Simulation summary

formula, case, theory, remark, stable charge state at the VBM of In0.5Ga0.5As [e], "q(E_F = E_CBM), In0.5Ga0.5As [e]"
"an As dangling bond (backed by one Al, one Ga and one In) with O in place of the As near the interface of Al2O3 on As-terminated In0.5Ga0.5As(001)", "0.8 Å into the In0.5Ga0.5As from interface 2, the lower As-terminated (001) face of In0.5Ga0.5As against Al2O3", DFT-HSE06, one site in one model; shallow levels aren't counted, 0.00, -2